formula  symmetry  functional  remark  result
YNiSb (110) covered by RbSmO2 (10-14)  -  r2SCAN+rVV10 with HSE06 band edges  4f levels left out  barrier height for holes going from RbSmO2 to YNiSb -3.63 eV; barrier height for electrons going from YNiSb to RbSmO2 0.850 eV
Im-3m W(100) on Fm-3m ZrN(100)  -  r2SCAN+rVV10  -  ideal work of separation 6.32 J m-2; shortest interfacial contact distance 2.14 angstrom; work function difference (W minus ZrN) 2.03 eV
HfB2 (10-11) on ZnSe (110)  -  r2SCAN+rVV10 with HSE06 band edges  this method failed a lab check: a barrier's change between two metals on one substrate  electron barrier height 0.204 eV; hole barrier height 2.14 eV
TiO2 (100) [P4_2/mnm] on a PbTe (100) substrate  -  r2SCAN+rVV10  -  ideal work of separation 0.444 J m-2; shortest interfacial contact distance 2.61 angstrom; interfacial dipole energy 0.398 eV
hexagonal BN (0001) on a hexagonal CdSe (0001)A substrate  -  r2SCAN+rVV10  -  ideal work of separation 0.353 J m-2; shortest interfacial contact distance 3.21 angstrom; interfacial dipole energy -0.630 eV
Si (110) on a Bi2SiO5 (100) substrate, coincidence cell 4  -  r2SCAN+rVV10  -  shortest interfacial contact distance 1.64 angstrom; interfacial dipole energy -0.314 eV
Mg2NiO4  P4122  r²SCAN  -  net magnetization 0.0 μB per atom
Te2O5 (001) covered by InTaO4 (010)  -  r2SCAN+rVV10 with HSE06 band edges  -  barrier height for holes going from InTaO4 to Te2O5 0.0778 eV; barrier height for electrons going from Te2O5 to InTaO4 2.10 eV
NaBr (110) on a CsS (101) substrate  -  r2SCAN+rVV10  -  ideal work of separation 0.361 J m-2; shortest interfacial contact distance 2.86 angstrom; interfacial dipole energy 2.48 eV
Fm-3m NaF(100) on P42/nmc HgI2(001)  -  r2SCAN+rVV10  -  ideal work of separation 0.159 J m-2; shortest interfacial contact distance 3.35 angstrom; interfacial dipole energy -0.334 eV
Mo (110) on tetragonal ZrO2 (001), coincidence cell 3  -  r2SCAN+rVV10 with HSE06 band edges  this method failed a lab check: a barrier's change between two metals on one substrate  electron barrier height 1.42 eV; hole barrier height 4.27 eV
Fm-3m ZrC(100) on Cmc21 WP2(010)  -  r2SCAN+rVV10  -  ideal work of separation 1.63 J m-2; shortest interfacial contact distance 1.80 angstrom; work function difference (ZrC minus WP2) -1.10 eV